{"compound": "orthorhombic antimony(III) selenide", "space_group": "Pnma", "system": "Mg at an interstitial site, with the pure elements as reservoirs", "method": "rev-vdW-DF2 with HSE06 band edges", "remark": "a lower state may be missing; not checked against measurements", "E_form (E_F at midgap) [eV]": -1.37, "stable charge state q at midgap E_F [e]": 2}
{"compound": "Al3InAs4", "space_group": "P-43m", "system": "As-site F, an ordered alloy, with the pure elements as reservoirs", "method": "r2SCAN with HSE06 band edges", "remark": "not checked against measurements", "E_form (E_F at midgap) [eV]": -1.59, "stable charge state q at midgap E_F [e]": 0.00}
{"compound": "Al7BN8", "space_group": "Cm", "system": "Ba on Al's site, an ordered alloy, on the 4b site with 4 N neighbours at a mean 1.90 Å, with the pure elements as reservoirs", "method": "HSE06", "remark": "a lower state may be missing; not checked against measurements", "E_form (E_F at midgap) [eV]": 5.60, "stable charge state q at midgap E_F [e]": -1, "defect formation energy of the +3 charge state for E_F at the valence band edge [eV]": 3.35, "defect formation energy of the 0 charge state for E_F at the valence band edge [eV]": 6.65, "defect formation energy of the -1 charge state for E_F at the valence band edge [eV]": 8.12}
{"compound": "Al8SbAs7", "space_group": "F-43m", "system": "Ar at an interstitial site, an ordered alloy, with the pure elements as reservoirs", "method": "r2SCAN with HSE06 band edges", "remark": "a lower state may be missing; not checked against measurements", "E_form (E_F at midgap) [eV]": 4.20, "stable charge state q at midgap E_F [e]": 0.00}